Simulation summary

RPBE ΔSCF on r2SCAN+rVV10 geometries gives a surface Rh atom (bonded to 9 Rh, and to 2 C of the adsorbate; 0.2 Å above the adsorbate-free surface's top heavy atom) beside intact adsorbed C2H4 on clean Rh(111) surface (coverage 1.01 per nm²) a Rh 3d5/2 core-electron binding energy (CEBE) from E$_F$ on a scale anchored to one measured line of 307.24 eV and a Rh 3d5/2 core-level shift with respect to the substrate line of 0.02 eV.